Calculated properties

r²SCAN-D4//ωB97X-D3(BJ) run on gas-phase dissociative ionization e⁻ + AlMe(NH2)2 → Al(NH2)2 + CH3⁺ + 2 e⁻ (remark: not checked against measurements) finished: 0 K thermochemical threshold energy = 13.50 eV
ωB97X-D3(BJ) run on reactant complex of the gas-phase protolysis Co(tmeda)Cl2 + CH3OH → Co(tmeda)(CH3O)Cl + HCl, quartet; tmeda: tetramethylethylenediamine finished: entropy with respect to the infinitely separated reactants (298 K, 1 bar) = -161.5 J/(mol K), sum of Hirshfeld charges on the atoms of the first reactant = -0.07 e, N_α − N_β on the first reactant fragment = 2.97
HSE06-D3(BJ)//r²SCAN+rVV10 run on NiO(s) (Fm-3m), etch reaction NiO(s) + 2 HCl(g) + 2 NMe3(g) → NiCl2(NMe3)2(g) + H2O(g) (remark: only r2SCAN+rVV10 has a lab check's verdict) finished: overall reaction energy per removed atom = -1.63 eV
r²SCAN+rVV10 run on wurtzite AlN with Sc on 25% of the cation sites, (0001) film at +1% biaxial strain, one quasi-random Al36Sc12N48 cell, lowest unconstrained path found for polarization reversal in 48 formula units finished: average volume per cation in the transition-state structure = 22.71 Å³, saddle-point c/a ratio = 1.524, theoretical bandgap (at the transition state) = 3.17 eV
r²SCAN on HSE06 geometries run on wurtzite GaN (No. 186), Ga-site Mg (Mg(Ga)), charge 0, spin 1/2, about C1 symmetry, nucleus: Ga with 4 N at 1.90 to 1.96 Å, 1.9 Å from the atom with the most spin, mean of 2 alike (remark: may not be the lowest state of this charge; the cell is far too small for this state; the isotropic part lacks core polarization; in a test radical the isotropic part was over 25% off the all-electron value) finished: gallium-69 contact hyperfine constant = -25.5 MHz, axial hyperfine coupling constant b of ⁶⁹Ga (with A∥ = a + 2b) = -0.74 MHz
r²SCAN-D4//ωB97X-D3(BJ) run on gaseous BH(NEt2), name: (diethylamido)hydridoboron (remark: not checked against measurements; the ion is at best metastable) finished: adiabatic electron affinity (EA_a) = -0.23 eV, vertical photodetachment energy of the anion = 0.01 eV
PBE0-D3(BJ)//ωB97X-D3(BJ) run on SiH + Cl channel of gas-phase SiHCl dissociation (remark: not checked against measurements) finished: ΔE_diss(0 K) = 4.38 eV
HSE run on low quartz (SiO2), Fe interstitial defect (Fe(i)), μ_tot(q = +1) = 3 μB, μ_tot(q = 0) = 4 μB, q = +1 in a metastable atomic configuration (remark: one vibration describes it poorly; such values missed their lab check) finished: Huang–Rhys factor on the q = +1 potential energy surface, starting from the q = 0 structure = 76, effective vibrational quantum ħΩ at charge +1 along the generalized coordinate Q between charge states +1 and 0 = 43 meV, effective vibrational quantum ħΩ at charge 0 along the generalized coordinate Q between charge states +1 and 0 = 21 meV, full width at half maximum of the emission band at 0 K for hole capture at charge 0 = 0.53 eV
HSE06 on r²SCAN geometries run on non-crystalline In–Ga–Zn oxide with [In]:[Ga]:[Zn] = 1:3:6, O atom (bonded to 1 Ga and 3 Zn; 3.15 Å from the defect) at an O vacancy (charge 0; the missing O was bonded to 1 Ga and 3 Zn; nearest metals Zn at 1.5 Å, Ga at 1.5 Å, Zn at 2.0 Å, Zn at 2.3 Å and Zn at 3.4 Å) (remark: such values missed their lab check; a learned potential made the glass) finished: ¹⁷O quadrupole coupling constant (C_Q) = -3.28 MHz
HSE run on monoclinic indium gallium zinc oxide (InGaZnO4) (No. 10), Zn–Zn complex (Zn(Ga)–Zn(Ga)), cation-ordered structure, lowest-energy configuration for each charge state (remark: the supercell may bias an open shell's anisotropy; not checked against measurements) finished: ΔE_f (q = -1, E_F = E_VBM) at a hydrostatic volume change ΔV/V_0 = -1.5% = 93 meV, ΔE_f (q = -1, E_F = E_VBM) at a hydrostatic volume change ΔV/V_0 = +1.5% = -99 meV, change in defect formation energy at -2% biaxial strain in the (001) plane for charge state -1, with the Fermi level at the VBM = 243 meV, change in defect formation energy at +2% biaxial strain in the (001) plane for charge state -1, with the Fermi level at the VBM = -202 meV, formation energy relative to the unstrained crystal at -1% strain under [100] uniaxial stress, charge -1, Fermi energy at the valence band edge = 8 meV, formation energy relative to the unstrained crystal at +1% strain under [100] uniaxial stress, charge -1, Fermi energy at the valence band edge = -8 meV
optB88-vdW//rev-vdW-DF2 run on reaction SiOCH(CH2N(CH3)2)(CH3)* → dmap* + Si* on Ni-terminated δ-Ni2Si(100) (axes b < a < c), dmap: 1-dimethylamino-2-propoxide (remark: not checked against measurements; the surface itself rearranges) finished: reaction energy relative to isolated adsorbed species, without coadsorbate interactions = 0.19 eV
ωB97M-V/SMD//B3LYP-D4 run on aqueous reaction of the HF2⁻ ion with HfF3–OSi(OH)3 (a molecular model of hafnium silicate) to cleave the Hf–O linkage, 3 addl. explicit H2O, 1 M etchant, alt. path (not lowest found), ligand association at the metal first (remark: this method missed its lab check; the metal has fewer neighbors than in many solids, so may react far more easily than its film; the metal may hold too few waters; ωB97M-V's barriers on metals are below measured ones; forms with a further bridge, which can be much lower, were left out) finished: largest free energy barrier at 25 °C measured from the reactants or any preceding minimum = 45.2 kJ mol⁻¹
r²SCAN-D4//ωB97X-D3(BJ) run on the gas-phase dissociative electron attachment e⁻ + MeSH → CH2SH⁻ + H, parent molecule: methanethiol (remark: not checked against measurements) finished: 0 K thermochemical threshold energy = 3.39 eV
r²SCAN run on an interstitial N2 molecule in amorphous In-Ga-Zn oxide (In:Ga:Zn = 5:1:6), charge 0, as an N2 molecule, with N bonded to Zn at 2.43 Å, and N bonded to no metal (remark: a learned potential made the glass) finished: N–N bond distance = 1.096 Å, highest local vibrational mode frequency of the defect (harmonic, frozen host) = 2364 cm-1, mean Bader atomic charge Q_B of the specified N atoms = -0.04 e
GGA-PBEsol run on interstitial O at the asymmetric 86° grain boundary (8 -9 1 5)/(4 -3 -1 -15) in hcp Ru, site ranked 58 of 143 from the most stable by a learned potential, 0.97 solute atoms per nm² (remark: not checked against measurements) finished: energy change on moving the solute from its most stable site in bulk Ru to this site (negative if bound) = -1.32 eV
r²SCAN+rVV10 run on clean Cu(111), reaction [C6H6N]* + TaCl5 → Cl* + [C6H6N]TaCl4 at a full inhibitor layer of aniline (bound by aniline → C6H6N* + ½ H2; 5.4 per nm²), less one molecule per cell,, 1.48 nm² surface unit cell (remark: an unconfirmed saddle) finished: d_TS(Ta–N), reacting atoms = 3.02 Å, d_TS(Ta–Cl), reacting atoms = 2.38 Å, d_TS(Cl–Cu), reacting atoms = 3.26 Å